Simulation summary

When ZnScAlS4 [#74] (temperature: 600 K) is calculated with r2SCAN, the lattice thermal conductivity (a) is 3.7 W/(m K), the lattice thermal conductivity (b) is 3.8 W/(m K) and the lattice thermal conductivity (c) is 3.7 W/(m K).
When Tl2ZnI4 [#4] is calculated with r²SCAN and r²SCAN+rVV10, the refractive indices for light polarised (along b) is 2.200, the refractive indices for light polarised (at θ = 81° from z and φ = 0° from x) is 2.224 and the refractive indices for light polarised (at θ = 9° from z and φ = 180° from x) is 2.255.
When AgZnPO4 [#14] is calculated with r2SCAN, the electron Frohlich coupling is 2.56, the electron polaron binding is 117 meV, the electron polaron mass is 0.80 m_e and the mean longitudinal polar phonon is 44 meV.
When SrH4P2O6 [#2] is calculated with r²SCAN+rVV10, the isochoric specific heat at 298 K is 0.691 J/(g K).
When ZnTe is calculated with r2SCAN, the powder d is 45.0 pm/V, the largest d with pump and harmonic polarised alike is 61.5 pm/V, the refractive index is 2.798 and the Miller ratio is 0.141 pm/V. Experimentally, it has a refractive index of 3.1 (300 K, near band gap, long-wavelength side).
When D022 VPt3 [#139] is calculated with r2SCAN, the rms displacement along one axis at 298 K (V) is 0.068 Å and the rms displacement along one axis at 298 K (Pt) is 0.062 Å.
We ran r2SCAN on SnB5O7F3 [#36] and found that its refractive indices for light polarised (along a) is 1.712, its refractive indices for light polarised (along b) is 1.571 and its refractive indices for light polarised (along c) is 1.686.
We ran r²SCAN+rVV10 on α-TiNI [#59] (remark: may be too low, without LO-TO splitting) and found that its highest phonon frequency is 779 cm-1.
We ran r2SCAN on CaGeIrO6 [#163] (temperature: 300 K) and found that its lattice thermal conductivity within one 100 nm grain (a) is 7.7 W/(m K), its lattice thermal conductivity within one 100 nm grain (b) is 7.7 W/(m K) and its lattice thermal conductivity within one 100 nm grain (c) is 2.7 W/(m K).
We ran r²SCAN+rVV10 and r²SCAN on RbI3 [#62] and found that its hole Frohlich coupling is 5.76 and its mean longitudinal polar phonon is 12 meV.
When Rb2Sn(IO3)6 [#148] (temperature: 300 K) is calculated with r2SCAN, the frequency below which heat is carried (50%) is 34 cm-1 and the frequency below which heat is carried (90%) is 151 cm-1.
We ran r2SCAN on Bi4Ti3O12 [Cc] and found that its elastic constant (C11) is 118 GPa, its elastic constant (C12) is 72.5 GPa, its elastic constant (C13) is 50.5 GPa, its elastic constant (C22) is 207 GPa, its elastic constant (C23) is 16.4 GPa and its elastic constant (C33) is 156 GPa.
When Sc2VO4(AsO4) [#119] is calculated with r2SCAN, the highest phonon frequency is 977 cm-1, the highest longitudinal phonon frequency at gamma is 964 cm-1, the mean phonon frequency is 407 cm-1, the Debye temperature of the mean phonon frequency is 780 K, the widest phonon gap is 258 cm-1 and the zero point energy is 75.6 meV/atom.
When holes in SrSe2 [I4/mcm] is calculated with r²SCAN + spin-orbit coupling (remark: The undoped crystal's own electrons and holes change the coefficient by 10 μV/K or more up to 10¹⁸ per cm³ at 900 K, and the second set's often at heavier doping and lower temperature too. Those values hang on the gap, and on giving electrons and holes the same relaxation time. r2SCAN usually makes a gap too narrow. HSE06 gives these bands a gap of 1.47 eV), the Seebeck coefficient at 600 K (doping 1e+18 per cm³) is 525 μV/K, the Seebeck coefficient at 600 K (doping 1e+19 per cm³) is 329 μV/K, the Seebeck coefficient at 600 K (doping 1e+20 per cm³) is 151 μV/K and the Seebeck coefficient at 600 K (doping 1e+21 per cm³) is 53 μV/K.
We ran r2SCAN on B6P [#166] (temperature: 600 K) and found that its lattice thermal conductivity is 69 W/(m K), its isotopically pure lattice thermal conductivity is 73 W/(m K), its lattice thermal conductivity in 100 nm grains is 31 W/(m K), its lattice thermal diffusivity is 18 mm²/s, its isochoric heat capacity is 3.75 MJ/(m³ K) and its heat capacity weighted anharmonic linewidth percent of frequency is 0.42.
When BaAg2SiSe4 [#121] is calculated with r²SCAN and r²SCAN+rVV10 (remark: signs depend on the cell's orientation), the Pockels coefficient (r41) is 2.11 pm/V and the Pockels coefficient (r63) is 1.74 pm/V.
We ran r2SCAN on LiHC2O2 [#2] and found that its rms displacement along one axis at 298 K (Li) is 0.129 Å, its rms displacement along one axis at 298 K (H) is 0.207 Å, its rms displacement along one axis at 298 K (C) is 0.111 Å and its rms displacement along one axis at 298 K (O) is 0.124 Å.
We ran r2SCAN on Cs(NH3)NH2 [Pnma] (remark: without LO-TO splitting) and found that its highest zone-center phonon is 3490 cm⁻¹.
When SrIn2P2 [R-3m] is calculated with r²SCAN + spin-orbit coupling (remark: The undoped crystal's own electrons and holes change the coefficient by 10 μV/K or more up to 10¹⁸ per cm³ at 900 K, and the second set's often at heavier doping and lower temperature too. Those values hang on the gap, and on giving electrons and holes the same relaxation time. r2SCAN usually makes a gap too narrow. HSE06 gives these bands a gap of 0.95 eV), the undoped conductivity over relaxation time (a, 600 K) is 0.0014 ×10¹⁸ per Ω m s, the undoped conductivity over relaxation time (a, 900 K) is 0.030 ×10¹⁸ per Ω m s, the undoped conductivity over relaxation time (c, 600 K) is 0.0032 ×10¹⁸ per Ω m s and the undoped conductivity over relaxation time (c, 900 K) is 0.066 ×10¹⁸ per Ω m s.
We ran r2SCAN on cubic HfW2O8 (remark: without LO-TO splitting) and found that its highest zone-center phonon is 1042 cm⁻¹.
We ran r²SCAN+rVV10 on Sr2ZnAsP [#36] and found that its vibrational free energy (50 K) is 27 meV/atom, its vibrational free energy (100 K) is 22 meV/atom, its vibrational free energy (200 K) is 1 meV/atom, its vibrational free energy (298 K) is -32 meV/atom, its vibrational free energy (600 K) is -175 meV/atom and its vibrational free energy (1000 K) is -425 meV/atom.
We ran r2SCAN on Ag2In2GeO6 [C2/m] and found that its isochoric specific heat at 298 K is 0.353 J/(g K).
When HgBeSe2 [I-42d] is calculated with r2SCAN, the strongest Raman line is 50 cm-1, the strongest Raman line percent of area is 51, the strongest Raman line efficiency is 6300 ×10⁻⁹ per cm per sr, the total Raman efficiency is 12000 ×10⁻⁹ per cm per sr and the mean electronic permittivity is 7.88.
We ran HSE06 on BaLaMgNbO6 [F-43m] and found that its electronic permittivity is 4.38, its refractive index is 2.09, its birefringence is 0.000, its reflectance below the gap is 0.125 and its electronic polarisability is 16.5 Å³ per formula unit.